compound, symmetry, system, observed, functional, remark, result
tetragonal In3AsP2, P4mm, -, -, DFT-PBE, -, volume 22.9 Å³/atom
rhombohedral GaInAsSb, R3m, "C_As, 1-in-7 replacement", -, rev-vdW-DF2, doubtful: it includes the strain energy of another functional's geometry, substitution energy 2.74 eV
HfGe2, -, "(001) film, about 9 Å thick, with Lu for the outermost Hf", -, SCAN, -, work function 3.90 eV
tetragonal MgPbO2(100) surface, P4/nmm, 8.0 Å thick, -, HSE06@PBE, -, theoretical band gap 2.81 eV
Sn4As3, R-3m, "(10-11) surface, 7.0 Å film", -, DFT-r2SCAN, doubtful: it includes the strain energy of another functional's geometry, surface energy 0.50 J/m2
β-ZrSi(010) surface, -, 9.9 Å thick, "bulk ZrSi (B27, Pnma): band gap 0 eV (metallic, no gap)", DFT-PBE, -, theoretical band gap 0.00 eV
SnSSe, P-3m1, "sheet, 4 layers", -, PBE+D3(BJ), -, mean distance to the nearest neighbour 2.642 Å; height between the outermost atoms 20.73 Å; mean spacing of the layers 5.868 Å
tetragonal Li4WO4(101) surface, I4/m, 11.7 Å thick, -, DFT-PBE, -, mean distance to the nearest neighbour 1.914 Å; distance between the film's outermost nuclei 10.84 Å; shortest distance between two atoms 1.877 Å
monoclinic NiAl5(001) surface, P2/m, 19.4 Å thick, -, r²SCAN+rVV10, -, theoretical band gap 0.00 eV
hexagonal CaHCl, P63/mmc, "Te_Cl, 1-in-8 replacement", -, DFT-PBE, -, theoretical widest gap near the Fermi level 3.175 eV; theoretical gap between filled and empty levels 0.000 eV
Ge3SiO8, P2/m, "neutral O vacancy (site 4 of 4), 48-atom cell", -, DFT-PBE, -, theoretical widest gap near the Fermi level 2.039 eV; theoretical gap between filled and empty levels 2.039 eV
rhombohedral Al5P3As2(11-20) surface, R3m, 7.9 Å thick, -, DFT-PBE, -, electron affinity 4.30 eV
hexagonal MoPb2(0001) surface, P6422, 12.6 Å thick, -, DFT-PBE, doubtful: it includes the strain energy of another functional's geometry, surface energy 0.51 J/m2
alpha-Fe(001) surface, -, 11.3 Å thick, "Fe (δ, Im-3m): mean surface energy 2.08 J/m² (at the melting point)", DFT-PBE, -, surface energy 2.54 J/m2
rhombohedral TiMoC2(10-10) surface, R-3m, 5.3 Å thick, -, PW91, doubtful: it includes the strain energy of another functional's geometry, surface energy 3.04 J/m2
Mo2SeS3, -, 2D slab, -, DFT-PBEsol, -, hole mass (harmonic mean over directions) 0.585 m_e
orthorhombic PtCuAl4(110) surface, Cmme, 6.6 Å thick, -, DFT-PBEsol, -, density of states within about 0.2 eV of the Fermi level 0.385 states/eV per atom
monoclinic Sn3SSe5, Cm, "2D slab, 2L", -, r²SCAN+D3(BJ), doubtful, electron affinity 5.20 eV
tetragonal W3ReO12, P4/mmm, "N_O (site 2 of 5), 1-in-24 replacement", -, DFT-r2SCAN, -, lattice constant a 7.603 Å; lattice constant c 3.804 Å; mean distance from the doped site to its 2 nearest neighbours 1.869 Å; change in volume per atom 0.388 %
tetragonal CuInTe2(110) surface, I-42d, 4.4 Å thick, -, MACE-MPA-0 (machine-learned potential), -, surface energy 0.26 J/m2
tetragonal VF2(001) surface, P42/mnm, 6.5 Å thick, -, PW91, -, net moment 1.00 μB/atom
orthorhombic ReP3(001) surface, Pnma, 10.3 Å thick, -, DFT-PBE, -, theoretical band gap 0.00 eV
HfNb3N4, Imm2, -, -, DFT-PBE, -, density of states within about 0.2 eV of the Fermi level 0.349 states/eV per atom
monoclinic InGaAlN3, Cm, -, -, HSE06@PBE, -, theoretical smallest direct gap 2.489 eV